When the hydroxylated (0001) surface of α-Al2O3 (15.3 bridging OH per nm²) after OH-to-Br exchange of 10.2 per nm² (periodic surface cell, 1.37 nm² in area) is calculated with HSE06//r²SCAN+rVV10 (remark: a rebuilt layer, which a real surface needn't reach), the highest occupied energy level in the top half of the slab with respect to vacuum is -7.99 eV and the conduction band edge of the slab's upper half on the absolute (vacuum) scale is -2.75 eV.

When polar orthorhombic (Pca21) HfO2 with In on 6.25% of the cation sites and compensating vacancies on 1.56% of the O sites ((111) film at -2% biaxial strain, one quasi-random Hf30In2O63 cell, single domain, axis 1 the long one and 3 along the polarization as counted from fluorite) is calculated with LDA (remark: not checked against measurements), the effective thin-film piezoelectric coefficient d33,f (substrate-clamped, along the surface normal) is -2.23 pm/V.

We ran rev-vdW-DF2//r²SCAN+rVV10 on the reaction LaI* + 2 Cl* → La vacancy + LaCl2I(g) at a top La atom (originally bonded to 8 Cl) on (10-10)-oriented LaCl3 surface (periodic surface cell, 1.96 nm² in area) (remark: not checked against measurements) and found that its desorption energy (E_des) of the etch product is 4.58 eV.

When the reaction Ru(cyclo[C(CH2CH2)CHCHCHCH])(dmpd)* → Ru(dmpd)* + cyclo[C(CH2CH2)CHCHCHCH]* on Ru(10-11) (dmpd: 2,4-dimethylpentadienyl) is calculated with rev-vdW-DF2 (remark: this method puts whole depositions too far uphill), the reaction energy for separately adsorbed reactants and products is -0.26 eV.

We ran optB88-vdW//r²SCAN+rVV10 on the reaction Ru(EtCp)2 → C14H17Ru* + H* (by C-H scission; Ru(EtCp)2 = bis(ethylcyclopentadienyl)ruthenium) at a full inhibitor layer of butylphosphonic acid (bound by BuPO3H2 → PC4H10O3* + ½ H2; 5.9 per nm²) on bare Mo(110) slab (1.54 nm² of surface per supercell) (remark: not checked against measurements; a surface atom is drawn up, over an unknown barrier; an inhibitor lifts off the surface, over an unknown barrier; from a constrained structure, not a true saddle; includes a rearrangement of the surface; its electronic state is in doubt; the inhibitors move aside, over an unknown barrier) and found that its energy of the transition state with respect to the separated reactants is 8.42 eV, its activation energy from the adsorbed state is 9.11 eV and its shift of the transition-state energy by the inhibitor, inhibited less uninhibited surface, each at its best site is 10.91 eV.

We ran rev-vdW-DF2 on the CH3C(CH2)CH2 adsorbate on the Al/Sc-terminated Al3Sc(111) facet (remark: this method missed its lab check) and found that its formation energy relative to CH4(g) and H2(g) is 2.91 eV.

We ran harmonic transition-state theory on r²SCAN+rVV10//rev-vdW-DF2 on the elementary step Al(N(CH3)2)Br2* → AlBr2* + N(CH3)2* over γ-TiAl(110) with Al termination (remark: the same calculation in rev-vdW-DF2 missed its lab check on barriers; the slab's lower magnetic state isn't used) and found that its lg(k_fwd/s⁻¹) at 200 °C is 3.6, its lg(k_fwd/s⁻¹) at 300 °C is 5.3, its lg(k_fwd/s⁻¹) at 400 °C is 6.5, its log₁₀(k_−1/s⁻¹), reverse step, per site with θ = 1 for each reacting adsorbate, T = 300 °C is 8.0 and its log10 of the reaction probability per incident gas molecule at 300 °C is 0.0.

We ran HSE06 on a Na atom occupying an As lattice site in monoclinic As2Te3 (Wyckoff position 4i, 3-fold coordinated by Te at 2.66 Å on average, Δμi = 0 for all elements (elemental references)) (remark: a lower state may be missing; not checked against measurements) and found that its defect formation energy at mid-gap is -1.10 eV, its defect charge state q (EF at midgap) is -2 e, its formation energy (charge 0, Fermi level at VBM) is -0.76 eV and its formation energy (charge -2, Fermi level at VBM) is -0.35 eV.